{"formula": "reaction CCl3O(g) + e⁻ → COCl2⁺(g) + Cl⁻(g) + e⁻", "case": "parent molecule: trichloromethoxy radical", "xc": "B2GP-PLYP-D3(BJ)//ωB97X-D3(BJ)", "remark": "not checked against measurements", "thermodynamic energy threshold E_thr at 0 K [eV]": 7.18}
{"formula": "the gas-phase dissociative ionization e⁻ + ZnF(acac) → ZnF + acac⁺ (rearranged) + 2 e⁻", "case": "acac: acetylacetonato", "xc": "r2SCAN-D4//ωB97X-D3(BJ)", "remark": "not checked against measurements", "thermodynamic energy threshold E_thr at 0 K [eV]": 12.42}
{"formula": "the gas-phase dissociative electron attachment e⁻ + SiF(NCO) → SiF⁻ + NCO", "xc": "CCSD(T)//ωB97X-D3(BJ)", "remark": "not checked against measurements", "thermodynamic energy threshold E_thr at 0 K [eV]": 4.11}
{"formula": "gas-phase ion-pair formation e⁻ + HfCpH3 → HfCpH2⁺ + H⁻ + e⁻", "xc": "B2GP-PLYP-D3(BJ)//ωB97X-D3(BJ)", "remark": "not checked against measurements", "thermodynamic energy threshold E_thr at 0 K [eV]": 9.12}